a-InGaZnO (In:Ga:Zn = 2:1:3), O atom (bonded to 2 In and 1 Zn; to 3 In and 1 Zn without the defect; 3.31 Å from the defect) at an O vacancy holding one H (charge -1; as H on metal; the missing O was bonded to 2 In and 2 Zn; nearest metals Zn at 1.7 Å, In at 1.8 Å, Zn at 2.0 Å, In at 2.4 Å and In at 3.5 Å) by HSE06 on r2SCAN geometries (remark: such values missed their lab check; a learned potential made the glass; it may ionize in a larger cell; metals trap two of the electrons, and in HSE06 such forms are almost never as stable as charge +1) -> ¹⁷O quadrupolar coupling constant C_Q 5.82 MHz
amorphous ternary oxide containing indium and zinc in a mole ratio of 1 to 3, O atom (bonded to 1 In and 3 Zn; 2.49 Å from the defect) at an O vacancy (charge +2; the missing O was bonded to 1 In and 3 Zn; nearest metals Zn at 2.3 Å, In at 2.3 Å, Zn at 2.6 Å, Zn at 2.7 Å and Zn at 2.7 Å) by HSE06 on r2SCAN geometries (remark: such values missed their lab check; a learned potential made the glass) -> ¹⁷O quadrupolar coupling constant C_Q -2.58 MHz
amorphous ternary oxide containing indium and gallium in a mole ratio of 2 to 1, O atom (bonded to 3 In and 1 Ga; 3.31 Å from the defect) at an O vacancy (charge +2; the missing O was bonded to 4 In; nearest metals In at 2.2 Å, In at 2.3 Å, In at 2.3 Å, In at 2.5 Å and In at 3.6 Å) by LAK on r2SCAN geometries (remark: such values missed their lab check; a learned potential made the glass; the sign means little, as η is near 1) -> ¹⁷O quadrupolar coupling constant C_Q -2.02 MHz
amorphous ternary oxide containing gallium and zinc in a mole ratio of 1 to 1, O atom (bonded to 3 Ga; 3.16 Å from the defect) at interstitial H (charge +1; as a hydroxyl; nearest metals Ga at 2.4 Å, Zn at 2.6 Å, Zn at 2.6 Å, Ga at 2.6 Å and Zn at 2.7 Å) by r²SCAN (remark: such values missed their lab check; a learned potential made the glass) -> ¹⁷O quadrupolar coupling constant C_Q 6.07 MHz, asymmetry ηQ of the quadrupole coupling tensor 0.39
a-InGaZnO (In:Ga:Zn = 3:1:2), O atom (bonded to 1 In and 2 Ga; 3.65 Å from the defect) at an O vacancy (charge 0; the missing O was bonded to 1 In and 2 Zn; nearest metals Zn at 1.7 Å, Zn at 1.8 Å, In at 1.8 Å, In at 3.2 Å and Ga at 3.5 Å) by r²SCAN (remark: such values missed their lab check; a learned potential made the glass) -> ¹⁷O quadrupolar coupling constant C_Q 4.59 MHz, asymmetry ηQ of the quadrupole coupling tensor 0.56
amorphous ternary oxide containing gallium and zinc in a mole ratio of 1 to 2, O atom (bonded to 4 Zn at 1.90 to 2.03 Å), defect-free quenched configuration #4 by r²SCAN (remark: such values missed their lab check; a learned potential made the glass; the sign means little, as η is near 1) -> ¹⁷O quadrupolar coupling constant C_Q -2.21 MHz, asymmetry ηQ of the quadrupole coupling tensor 0.90
amorphous Ga2O3, O atom (bonded to 3 Ga; 2.88 Å from the defect) at an O vacancy holding two H (charge +2; as one H on metal and a hydroxyl; the missing O was bonded to 3 Ga; nearest metals Ga at 1.8 Å, Ga at 1.8 Å, Ga at 2.3 Å, Ga at 2.9 Å and Ga at 3.3 Å) by LAK on r2SCAN geometries (remark: such values missed their lab check; a learned potential made the glass) -> ¹⁷O quadrupolar coupling constant C_Q 5.81 MHz
amorphous ternary oxide containing indium and zinc in a mole ratio of 1 to 2, O atom (bonded to 2 In and 2 Zn; 2.80 Å from the defect) at an O vacancy holding one H (charge +1; as H on metal; the missing O was bonded to 3 In and 2 Zn; nearest metals Zn at 1.9 Å, In at 2.1 Å, In at 2.5 Å, In at 2.7 Å and Zn at 2.7 Å) by r²SCAN (remark: such values missed their lab check; a learned potential made the glass) -> ¹⁷O quadrupolar coupling constant C_Q -2.17 MHz, asymmetry ηQ of the quadrupole coupling tensor 0.62
amorphous ternary oxide containing gallium and zinc in a mole ratio of 2 to 1, O atom (bonded to 2 Ga and 1 Zn; 2.93 Å from the defect) at an O vacancy holding one H (charge -1; as H on metal; the missing O was bonded to 2 Ga and 2 Zn; nearest metals Ga at 1.6 Å, Ga at 2.1 Å, Zn at 2.4 Å, Zn at 3.3 Å and Zn at 3.4 Å) by HSE06 on r2SCAN geometries (remark: such values missed their lab check; a learned potential made the glass; metals trap two of the electrons; includes a lasting rearrangement of the glass) -> ¹⁷O quadrupolar coupling constant C_Q 5.68 MHz
a-InGaZnO (In:Ga:Zn = 1:2:1), O atom (bonded to 1 In, 1 Ga and 1 Zn; 3.14 Å from the defect) at interstitial H (charge -1; as H on metal; nearest metals Ga at 1.6 Å, Zn at 2.2 Å, Zn at 2.6 Å, Ga at 3.1 Å and Ga at 3.2 Å) by LAK on r2SCAN geometries (remark: such values missed their lab check; a learned potential made the glass; usually not the lowest form at this charge; includes a lasting rearrangement of the glass) -> ¹⁷O quadrupolar coupling constant C_Q 5.13 MHz
a-InGaZnO4 (cooling rate 3 K/ps), O atom (bonded to 2 In, 1 Ga and 1 Zn; 3.07 Å from the defect) at an O vacancy with one H 2.1 Å away (charge -1; as H on metal; the missing O was bonded to 2 In, 1 Ga and 1 Zn; the metals nearest to the vacant site are In at 1.3 Å, In at 2.1 Å, Ga at 2.3 Å, Zn at 2.7 Å and Ga at 3.4 Å) by HSE06 on r2SCAN geometries (remark: such values missed their lab check; a learned potential made the glass; metals trap two of the electrons, and in HSE06 such forms are almost never as stable as charge +1) -> ¹⁷O quadrupolar coupling constant C_Q -3.08 MHz
amorphous ternary oxide containing indium and gallium in a mole ratio of 3 to 1, O atom (bonded to 2 In and 1 Ga; 3.27 Å from the defect) at an O vacancy (charge 0; the missing O was bonded to 3 In and 1 Ga; nearest metals In at 1.7 Å, In at 2.0 Å, Ga at 2.4 Å, In at 2.7 Å and In at 3.6 Å) by HSE06 on r2SCAN geometries (remark: such values missed their lab check; a learned potential made the glass) -> ¹⁷O quadrupolar coupling constant C_Q 4.48 MHz
amorphous In-Ga-Zn oxide (In:Ga:Zn = 2:1:2), O atom (bonded to 2 In and 1 Ga; 3.76 Å from the defect) at an O vacancy (charge 0; the missing O was bonded to 1 In, 1 Ga and 1 Zn; nearest metals Ga at 1.6 Å, In at 1.6 Å, Zn at 2.0 Å, In at 3.3 Å and Zn at 3.4 Å) by LAK on r2SCAN geometries (remark: such values missed their lab check; a learned potential made the glass) -> ¹⁷O quadrupolar coupling constant C_Q 3.67 MHz
a-InGaZnO (In:Ga:Zn = 3:2:1), O atom (bonded to 2 In and 1 Ga; 2.89 Å from the defect) at an O vacancy holding one H (charge -1; as H on metal; the missing O was bonded to 2 In and 2 Ga; nearest metals Ga at 1.6 Å, In at 2.1 Å, Ga at 2.2 Å, In at 2.8 Å and Zn at 3.4 Å) by r²SCAN (remark: such values missed their lab check; a learned potential made the glass; it may ionize in a larger cell; metals trap two of the electrons, and in HSE06 such forms are almost never as stable as charge +1) -> ¹⁷O quadrupolar coupling constant C_Q 4.51 MHz, asymmetry ηQ of the quadrupole coupling tensor 0.33
amorphous In-Ga-Zn oxide (In:Ga:Zn = 5:1:3), O atom (bonded to 1 In, 1 Ga and 1 Zn at 1.85 to 2.07 Å), defect-free, quenched sample 6 by HSE06 on r2SCAN geometries (remark: such values missed their lab check; a learned potential made the glass) -> ¹⁷O quadrupolar coupling constant C_Q 4.30 MHz
a-InGaZnO (In:Ga:Zn = 5:1:6), O atom (bonded to 1 In and 2 Zn; to 1 In and 3 Zn without the defect; 2.69 Å from the defect) at an O vacancy holding one H (charge +1; as H on metal; the missing O was bonded to 2 In and 1 Ga; nearest metals Ga at 1.8 Å, In at 2.5 Å, In at 2.5 Å, Zn at 3.2 Å and In at 3.6 Å) by HSE06 on r2SCAN geometries (remark: such values missed their lab check; a learned potential made the glass) -> ¹⁷O quadrupolar coupling constant C_Q 4.76 MHz